formula & symmetry & system & theory & remark & result \\
\hline
CdZn3S4 & P3m1 & +1.5% biaxial strain in the (10-10) plane, other dimensions held & DFT-PBE & without LO-TO splitting & highest Γ-point phonon frequency 311 cm-1 \\
CuFeP & No. 189 & at 4 GPa & DFT-PBE & - & volume per atom 11.7 Å^3/atom \\
ScCu3Ga2O6 & No. 12 & on the lattice of ScCu3In2O6 & DFT-PBEsol & - & average nearest-neighbour interatomic distance 1.936 Å; average distance from the Ga site to its 6 nearest neighbors 2.105 Å \\
Zr10CrSb5 & No. 97 & +2% uniaxial strain along [110] & revPBE & - & volume per atom 22.5 Å^3/atom \\